Simulation summary

With HSE12s, we obtain for hexagonal SrPdAg4 [P-6m2] (fixed SrPdCu4 cell) a DOS within ~0.2 eV of EF of 0.245 states/eV per atom.
With PET-OMat-S (machine-learned potential), we obtain for orthorhombic ordered WSi0.5Ge0.5 [Cmmm] an enthalpy of formation of 0.34 eV/atom.
With BEEF-vdW, we obtain for hexagonal HfReSe2Te2 [P-6m2] (remark: without LO-TO splitting) a highest optical phonon frequency at Γ of 242 cm⁻¹.
Calculations on tetragonal CaRuO4 [I4_1/a] (+1% (001) biaxial strain, out-of-plane dimension fixed) with r²SCAN (remark: without LO-TO splitting) yield a highest optical phonon frequency at Γ of 829 cm⁻¹.
Calculations on tetragonal SrCd2PtPb [I4mm] (fixed SrMg2PtPb cell) with HSE yield a DOS within ~0.2 eV of EF of 0.473 states/eV per atom.
With GGA-PBEsol, we obtain for tetragonal CdSiN2 [I-42d] (biaxially strained by -2.25% in the (001) plane) a strain energy of 8.467 meV/atom and an average in-plane stress (σxx + σyy)/2 (tensile > 0) of -5.218 GPa.
With r2SCAN+D3(BJ), we obtain for MgZnO2 [P3m1] (+4.5% uniaxial strain along [0001]) a computed bandgap energy of 2.19 eV. When Mg0.5Zn0.5O (alloy) is measured, the band gap is 4.5 eV (film).
With GGA-PBEsol, we obtain for orthorhombic ScIn2AlN4 [Cmmm] (at 3 GPa) (remark: without LO-TO splitting) a highest optical phonon frequency at Γ of 659 cm⁻¹.
With PBEsol+SOC, we obtain for tetragonal TaZnGaMg [I-4m2] (fixed TaZnGaAl cell) a computed bandgap energy of 0.00 eV.
Calculations on hexagonal CsLiTe [P-6m2] with r²SCAN yield a computed min. direct gap of 2.424 eV.
Calculations on VTiTaO6 [P42nm] with GGA-PBEsol yield an enthalpy of formation of -2.81 eV/atom.
With PET-MAD-S 1.6+D3(BJ) (machine-learned potential), we obtain for tetragonal LiCuInAlTe4 [I-4] a stiffness matrix element C44 of 21.81 GPa, a highest zone-center phonon frequency of the computed cell of 379.6 cm⁻¹, an enthalpy of mixing ΔH_mix from the I-4 end members Cu2InAlTe4 and Li2InAlTe4 of 6.523 meV/atom, a Hill-averaged Poisson ratio of 0.318, a longitudinal sound speed in the polycrystalline material of 3.462 km s⁻¹ and a polycrystalline shear wave velocity of 1.790 km s⁻¹.
With r²SCAN, we obtain for tetragonal Zr4IrGa [I422] an enthalpy of formation of -0.60 eV/atom.
With DFT-LDA, we obtain for trigonal RhAg [P-3m1] a DOS within ~0.2 eV of EF of 1.065 states/eV per atom and a mean carrier speed at the Fermi energy of 3.492 10⁵ m/s.
Calculations on TaWRu3Co3 [P4mm] with HSE yield a DOS within ~0.2 eV of EF of 0.364 states/eV per atom.
With WC, we obtain for B2 CoHf [Pm-3m] (on the lattice of CoIn) a magnetic moment of 0.22 μ_B/atom.